First-principles data

ordered Ga2.5Al0.5As2N (#156) | PET-OMAD-S (machine-learned potential) (remark: without LO-TO splitting) | highest Γ-point phonon frequency: 674 cm⁻¹
YScO2H2 (#115) | MS1 | formation energy from the elements: -2.37 eV per atom